At the HSE06//r2SCAN+rVV10 level, a rearranged form of fluorinated hexagonal La2O3(0001), with F, after adsorbing 6.7 HF per nm² (1.20 nm^2 surface supercell) (remark: a rebuilt layer, which a real surface needn't reach) shows a ΔV_vac relative to the unmodified surface, referenced to the bulk-like potential in the slab interior of -0.03 eV. According to rev-vdW-DF2//r2SCAN+rVV10, Cl-for-H exchanged 4H-SiC(000-1) (3.1 per nm²) starting from one H on every top C (0.98 nm^2 surface supercell) (remark: on the hexagonally stacked one of this polytype's two terraces; r2SCAN+rVV10 missed its lab check on level shifts) has a ΔV_vac relative to the unmodified surface, referenced to the bulk-like potential in the slab interior of 1.19 eV. According to rev-vdW-DF2//r2SCAN+rVV10, fluorinated anatase-phase TiO2(001) with 4.7 nm⁻² of terminal F, after replacing 1.6 nm⁻² O by 2 F each (1.28 nm^2 surface supercell) (remark: a rebuilt layer, which a real surface needn't reach) has a ΔV_vac relative to the unmodified surface, referenced to the bulk-like potential in the slab interior of 0.08 eV. According to HSE06//r2SCAN+rVV10, the Ge(111) surface with each top-layer Ge bonded to one Cl, after 7.2 O/nm² are adsorbed (1.25 nm^2 surface supercell) (remark: a rebuilt layer, which a real surface needn't reach; r2SCAN+rVV10 missed its lab check on level shifts) has a ΔV_vac relative to the unmodified surface, referenced to the bulk-like potential in the slab interior of 0.14 eV. At the r2SCAN+rVV10 level, the (10-10) surface of GaN, capped with one F per top-layer Ga and one H per top-layer N, after removal of 4.1 N per nm² with 3 F put in place of each (0.99 nm^2 surface supercell) shows a ΔV_vac relative to the unmodified surface, referenced to the bulk-like potential in the slab interior of 1.27 eV. According to rev-vdW-DF2//r2SCAN+rVV10, initially clean β-Si3N4(10-10) with 6.0 H/nm² adsorbed (1.32 nm^2 surface supercell) (remark: a rebuilt layer, which a real surface needn't reach) has a ΔV_vac relative to the unmodified surface, referenced to the bulk-like potential in the slab interior of -1.05 eV. According to RPBE//r2SCAN+rVV10, surface-hydroxylated bixbyite Y2O3(111) (3.1 × 10¹⁴ bridging OH/cm²) after HCl uptake of 3.1 × 10¹⁴ cm⁻² (1.94 nm^2 surface supercell) (remark: a rebuilt layer, which a real surface needn't reach) has a ΔV_vac relative to the unmodified surface, referenced to the bulk-like potential in the slab interior of 0.94 eV. At the rev-vdW-DF2//r2SCAN+rVV10 level, initially clean GaAs(110) after adsorption of 8.9 F atoms per nm² (1.35 nm^2 surface supercell) (remark: a rebuilt layer, which a real surface needn't reach; r2SCAN+rVV10 missed its lab check on level shifts) shows a ΔV_vac relative to the unmodified surface, referenced to the bulk-like potential in the slab interior of 1.29 eV. At the r2SCAN+rVV10 level, diamond(100)-(2×1), with one H on each dimer atom, after replacing 7.9 H per nm² by Cl (1.01 nm^2 surface supercell) (remark: this method missed its lab check on level shifts) shows a ΔV_vac relative to the unmodified surface, referenced to the bulk-like potential in the slab interior of 2.22 eV. At the rev-vdW-DF2//r2SCAN+rVV10 level, AlN(0001) with 75% of the surface Al atoms terminated by NH2 and 25% by NH3, after replacement of 9.0 NH2/nm² with Br (1.00 nm^2 surface supercell) (remark: a rebuilt layer, which a real surface needn't reach; the polar slab has an unscreened field) shows a ΔV_vac relative to the unmodified surface, referenced to the bulk-like potential in the slab interior of 3.02 eV. At the r2SCAN+rVV10 level, fluorinated monoclinic ZrO2(001), with 7.5 bridging F per nm², after replacing 1.9 O per nm² by 2 F each (1.07 nm² cell) (remark: a rebuilt layer, which a real surface needn't reach) shows a ΔV_vac relative to the unmodified surface, referenced to the bulk-like potential in the slab interior of 0.63 eV. At the rev-vdW-DF2//r2SCAN+rVV10 level, bare tetragonal SrTiO3(001), SrO-ended, after 2.5 O per nm² were each replaced by 2 Cl (1.21 nm^2 surface supercell) (remark: a rebuilt layer, which a real surface needn't reach) shows a ΔV_vac relative to the unmodified surface, referenced to the bulk-like potential in the slab interior of 2.78 eV.